formula; case; method; remark; ΔE(9→3) for segregation between atomic layers (negative if favourable) [eV]; segregation energy from the ninth to the fifth atomic layer (negative if favourable) [eV]; segregation energy from the ninth to the seventh atomic layer (negative if favorable) [eV]
clean AlAs(001)-c(4×4)β surface; neutral Ga atom on Al's site, 1.28 nm² cell; rev-vdW-DF2//r2SCAN+rVV10; r2SCAN+rVV10 missed its lab check; -0.08; -0.01; 0.00
clean AlAs(001)-c(4×4)β; neutral Zn atom on Al's site, 1.28 nm² cell; RPBE//r2SCAN+rVV10; "r2SCAN+rVV10 missed its lab check; a carrier lies partly on the slab's underside; may include the trapping of the dopant's carrier"; -0.37; -0.07; 0.02
clean GaAs(001)-c(4×4)β, strained by −3.0% in its plane; neutral Zn atom on Ga's site, 1.20 nm² cell; HSE06-D3(BJ)//r2SCAN+rVV10; "r2SCAN+rVV10 missed its lab check; its electronic state is in doubt"; -0.02; -0.01; -0.02